DFT results

BEEF-vdW predicts that Ga2SiO5 (Cmcm) (remark: doubtful: it includes the strain energy of another functional's geometry) has a formation energy of -2.1 eV/atom.

PBEsol gives WMo2La3N6 (C2/m) (remark: doubtful: it relaxed to a cell whose proportions differ from the given one's by over 8%) a formation energy of -1.1 eV/atom.

PBEsol predicts that HfTa3Si2 (Fmm2) has a formation energy of -0.6 eV/atom.

r²SCAN+SOC gives ZnLaCa (I4mm) (remark: doubtful: it includes the strain energy of another functional's geometry) a formation energy of -0.2 eV/atom.

MACE-MPA-0 (machine-learned potential) gives MoNb7 (I4/mmm) a formation energy of 0.0 eV/atom.

r2SCAN predicts that ordered Ba0.5Sr0.5CdSbBr (P2/m) (remark: doubtful: it includes the strain energy of another functional's geometry) has a formation energy of -1.4 eV/atom.

LDA gives NiTi2As (P2_1/m) (remark: doubtful: it includes the strain energy of another functional's geometry) a formation energy of -0.7 eV/atom.

r2SCAN gives ordered Sr1.5Ca0.5Zn (P4mm) a formation energy of -0.1 eV/atom.

r2SCAN gives Al3CoRh2 (P4/mmm) a formation energy of -1.0 eV/atom.

PBEsol gives HfGeSi2O8 (Cmm2) a formation energy of -2.6 eV/atom.

HSE06 predicts that Ga2GeO5 (Pnnm) has a formation energy of -1.9 eV/atom.

SevenNet-l3i5 (machine-learned potential) gives InAgSO (P2/m) (remark: doubtful: the cell's symmetry or starting geometry may have kept it from a lower structure) a formation energy of -0.6 eV/atom.

TM gives Ga2PtZr2 (P4/mbm) (remark: doubtful: it includes the strain energy of another functional's geometry) a formation energy of -0.9 eV/atom.

PBEsol+D3(BJ) gives C7NH3S (P1) (remark: doubtful: it includes the strain energy of another functional's geometry) a formation energy of 0.1 eV/atom.

r2SCAN gives SnPtMg4 (R-3m) a formation energy of -0.4 eV/atom.

PBEsol gives Ir4In3YO14 (R-3m) a formation energy of -1.4 eV/atom.